Calculated properties

Compound, System, Theory, Remark, Dissociation energy (T = 0 K) [eV]
gas-phase dissociation MgCl(NEt2)⁻ → MgCl⁻ + NEt2, -, ωB97M-V//ωB97X-D3(BJ), not checked against measurements, 1.87
gas-phase dissociation BF3(OMe2)⁻ (in loosely held pieces) → BF2(OMe2)⁻ (as loosely held pieces) + F, -, ωB97M-V//ωB97X-D3(BJ), not checked against measurements, 7.37
gas-phase fragmentation [GaH2(OH2)]⁻ (weakly associated fragments) → [GaH2]⁻ + H2O, -, ωB97M-V//ωB97X-D3(BJ), not checked against measurements, 0.51
Cl loss from gas-phase C2HCl3⁺ to give rearranged CCl2CH⁺, parent molecule: trichloroethylene, ωB97M-V//ωB97X-D3(BJ), not checked against measurements, 3.19
the gas-phase dissociation Nb(NEt2)2⁺ (rearranged) → Nb(NEt2) + NEt2⁺ (rearranged), -, ωB97M-V//ωB97X-D3(BJ), not checked against measurements, 3.29
gas-phase dissociation SiEtCl⁻ → SiEt⁻ + Cl, -, ωB97M-V//ωB97X-D3(BJ), not checked against measurements, 4.67
the gas-phase dissociation AsH2Ph⁺ → AsHPh⁺ + H, -, ωB97M-V//ωB97X-D3(BJ), not checked against measurements, 2.08
the gas-phase dissociation GeF4(PH3)⁺ (in loosely held pieces) → GeF4⁺ + PH3, -, ωB97M-V//ωB97X-D3(BJ), not checked against measurements, 5.12